Computed values

With transition-state theory on rev-vdW-DF2//r²SCAN+rVV10, we obtain for the reaction O-H* + Mo(PhEt)2 → O-Mo(PhEt)(PhEt·H)* (Mo(PhEt)2 = bis(ethylbenzene)molybdenum) at a full inhibitor layer of acetic acid (bound by AcOH + OH* → C2H3O2* + H2O; 5.4 per nm²) on a-Al2O3 (7.2 OH/nm²) (surface cell area 1.11 nm², p = 10 Pa) (remark: not checked against measurements; an unconfirmed saddle; one patch of a glass that a learned potential made; the reference layer relaxed to a lower form; the slab has a lower form; with estimated vibrations) a log k (base 10, k in s⁻¹) for the surface reaction from the adsorbed state at 250 °C of -33.0.
Calculations on the reaction Mo(CO)6 → Mo(CO)5* + CO at a full inhibitor layer of butyltrihydroxysilane (bound by Si(nBu)(OH)3 + H* → SiC4H11O2* + H2O; 2.8 per nm²), less one molecule per cell, on a-SiO2 (4.1 OH/nm²) (surface cell area 1.45 nm², p = 10 Pa) with transition-state theory on rev-vdW-DF2//r²SCAN+rVV10 (remark: not checked against measurements; an unconfirmed saddle; one patch of a glass that a learned potential made; the slab has a lower form; with estimated vibrations) yield a log k (base 10, k in s⁻¹) for the surface reaction from the adsorbed state at 250 °C of -1.1.
Calculations on the reaction N-H* + HfCp(NMe2)3 → N-Hf(C5H5)(NMe2)2* + HNMe2 (HfCp(NMe2)3 = (cyclopentadienyl)tris(dimethylamido)hafnium) at a full inhibitor layer of butylamine (bound by BuNH2 → C4H11N*; 1.7 per nm²), less one molecule per cell, on non-crystalline Si3N4 with 4.3 surface NH2 and 4.3 surface NH per square nanometer (surface cell area 1.16 nm², p = 10 Pa) with transition-state theory on ωB97M-V//r²SCAN+rVV10 (remark: not checked against measurements; its edge-sharing tetrahedra may be unusually reactive; one patch of a glass that a learned potential made; the slab has a lower form; with estimated vibrations) yield a log k (base 10, k in s⁻¹) for the surface reaction from the adsorbed state at 250 °C of 1.0.
Calculations on the reaction O-H* + Ru(tmm)(CO)3 → O-Ru(CO)3(tmm·H)* (Ru(tmm)(CO)3 = tricarbonyl(trimethylenemethane)ruthenium) at a full inhibitor layer of trimethoxy(propyl)silane (bound by Si(nPr)(OMe)3 + H* → SiC5H13O2* + CH4O; 2.5 per nm²) on a-HfO2 (6.7 OH/nm²) (surface cell area 1.19 nm², p = 10 Pa) with transition-state theory on rev-vdW-DF2//r²SCAN+rVV10 (remark: not checked against measurements; from a constrained structure, not a true saddle; one patch of a glass that a learned potential made; with estimated vibrations) yield a log k (base 10, k in s⁻¹) for the surface reaction from the adsorbed state at 250 °C of -23.7.
With transition-state theory on optB88-vdW//r²SCAN+rVV10, we obtain for the reaction [C4H9S]* + Ru(EtCp)(dmpd) → dmpd* + [C4H9S]Ru(EtCp) (Ru(EtCp)(dmpd) = (2,4-dimethylpentadienyl)(ethylcyclopentadienyl)ruthenium) at a full inhibitor layer of butanethiol (bound by BuSH → C4H9S* + ½ H2; 5.7 per nm²) on Ru (0001), bare (surface cell area 1.57 nm², p = 10 Pa) (remark: not checked against measurements; from a constrained structure, not a true saddle; with estimated vibrations) a log k (base 10, k in s⁻¹) for the surface reaction from the adsorbed state at 250 °C of -54.9.
Calculations on the reaction Hf(NEtMe)4 → Hf(NEtMe)3* + NEtMe* (Hf(NEtMe)4 = tetrakis(ethylmethylamido)hafnium) at a full inhibitor layer of butylphosphonic acid (bound by BuPO3H2 → PC4H10O3* + ½ H2; 5.4 per nm²) on bare W(110) (1.48 nm² cell, gas at 10 Pa) with transition-state theory on optB88-vdW//r²SCAN+rVV10 (remark: not checked against measurements; a surface atom is drawn up, over an unknown barrier; from a constrained structure, not a true saddle; its electronic state is in doubt; the inhibitors move aside, over an unknown barrier; the top may be a constrained point on the way into the layer; with estimated vibrations) yield a log k (base 10, k in s⁻¹) for the surface reaction from the adsorbed state at 250 °C of -79.7.
With transition-state theory on HSE06-D3(BJ)//r²SCAN+rVV10, we obtain for the reaction Hf(MeCp)2Me(OMe) → Hf(MeCp)2(OMe)* + Me* (Hf(MeCp)2Me(OMe) = methoxo(methyl)bis(methylcyclopentadienyl)hafnium) on native oxide of tungsten, modeled as amorphous WO3 with 4.1 OH per nm² (surface cell area 1.46 nm², p = 10 Pa) (remark: r2SCAN+rVV10 missed its lab check on sticking probabilities; a lower path may exist; one patch of a glass that a learned potential made; with estimated vibrations) a log k (base 10, k in s⁻¹) for the surface reaction from the adsorbed state at 250 °C of -0.2.